First-principles data

## rhombohedral ordered Si$_{0.125}$Ge$_{0.875}$ (space group R3)
AM05 results
remark: doubtful: it includes the strain energy of another functional's geometry
formation energy: 0.13 eV per atom

## GeSi2N4 (space group Cc), neutral N-on-Ge antisite, 28-atom cell
SCAN results
net spin moment of the cell: 1 μB
largest spin moment on one atom: 0.329 μB

## ferroelectric LiNbO3 (space group R3c)
HSEsol results
calculated band gap: 4.84 eV
experiment: band gap = 4.0 eV (trigonal)

## rock-salt magnesium monoxide (110), 9.0 Å thick film
LDA (VWN) results
remark: doubtful: it includes the strain energy of another functional's geometry
surface energy: 2.45 J/m²
experiment: MgO (Fm-3m): surface energy = 1.2 J/m² (298 K)

## monoclinic yttrium orthoniobate (YNbO$_4$) (space group P2$_1$), (100) face, 15.3 Å thick film
HSE06@PBE results
electron affinity: 3.46 eV

## trigonal Mg$_6$S$_5$Se (space group P3m1), neutral sulfur vacancy (V$_{\mathrm{S}}$) (site 2 of 5), 36 atoms per supercell, pure elements as reference
PBEsol results
formation energy: 4.22 eV

## trigonal ordered Hg$_{0.5}$Zn$_{0.5}$Te (11-20) (space group P3m1), 9.0 Å thick film
PBE results
electron affinity: 4.05 eV

## tetragonal LaSbTe (100) (space group P4/nmm), 6.5 Å thick film
PBEsol results
mean distance to the nearest neighbour: 3.113 Å
distance between the film's outermost nuclei: 4.402 Å
shortest distance between two atoms: 3.055 Å

## CuAl2-type AgIn$_2$, neutral indium antisite on the silver site (In$_{\mathrm{Ag}}$), 24-atom supercell, Ag-rich conditions
PBEsol results
remark: doubtful: it includes the strain energy of another functional's geometry
formation energy: 0.24 eV

## γ-molybdenum monocarbide (space group P-6m2), iron-on-molybdenum substitution (Fe$_{\mathrm{Mo}}$), 12.5% Fe doping
PBE results
density of states within about 0.4 eV of the Fermi level: 0.317 states/eV per atom

## rhombohedral Zr$_2$CO (space group R-3m)
SevenNet-0 (machine-learned potential) results
bulk modulus: 197 GPa

## Ta, (001) film, about 13 Å thick, with In for the outermost Ta
PBEsol results
work function: 3.76 eV